{"compound": "ordered PtNiGe0.5Si1.5", "space_group": "Pm", "method": "PET-OMat-S (machine-learned potential)", "enthalpy of formation [eV/atom]": -0.51}
{"compound": "Ga2TeSe", "space_group": "P63mc", "system": "-1.5% biaxial strain in the (0001) plane", "method": "r2SCAN+rVV10", "V/N [Å3/atom]": 26.9}
{"compound": "AlZr4SiC2", "space_group": "Pm", "system": "under an applied pressure of 20 GPa", "method": "GGA-PBEsol", "DOS near EF (about ±0.2 eV) [states/eV per atom]": 0.281}
{"compound": "ordered TiSi0.75Ge0.25", "space_group": "P2/m", "system": "(001) biaxial strain, ε = +1.2%", "method": "GGA-PBEsol", "DOS near EF (about ±0.2 eV) [states/eV per atom]": 0.516, "E(ε) − E(0) [meV/atom]": 1.882, "mean in-plane stress σ∥ (positive = tensile) [GPa]": 2.079}
{"compound": "BiAlSr2O6", "space_group": "P4/mmm", "method": "GGA-PBEsol", "V/N [Å3/atom]": 12.9}
{"compound": "GeTaNbO6", "space_group": "P42nm", "method": "HSE06@PBE", "calculated minimum vertical band gap [eV]": 2.100}
{"compound": "NbTaCN", "space_group": "P3m1", "system": "under uniaxial strain of +1.5% in the [0001] direction", "method": "GGA-PBEsol", "DOS near EF (about ±0.2 eV) [states/eV per atom]": 0.578, "mean magnitude of the group velocity on the Fermi surface [10⁵ m/s]": 3.799, "E(ε) − E(0) [meV/atom]": 2.384, "uniaxial normal stress (compression negative) [GPa]": 4.118}
{"compound": "Ba3ZrSn2O9", "space_group": "P4/mmm", "system": "+1.2% biaxial strain in the (001) plane", "method": "GGA-PBEsol", "calculated minimum vertical band gap [eV]": 1.187}
{"compound": "Al5InAsSb5", "space_group": "Cm", "method": "GGA-PBE", "effective mass of electrons [m_e]": 0.06}
{"compound": "ordered Zr0.25Ti0.75O2", "space_group": "P-4m2", "system": "(110) biaxial strain, ε = -2.4%", "method": "HSE", "calculated minimum vertical band gap [eV]": 3.656}
{"compound": "SnW3S7Se", "space_group": "P3m1", "system": "with the lattice vectors of W3VS7Se", "method": "rev-vdW-DF2", "DOS near EF (about ±0.4 eV) [states/eV per atom]": 0.132}
{"compound": "MoNb", "space_group": "Pm-3m", "method": "PET-MAD-S 1.6 (machine-learned potential)", "remark": "without LO-TO splitting", "maximum zone-center phonon frequency (no LO-TO splitting) [cm^-1]": 205}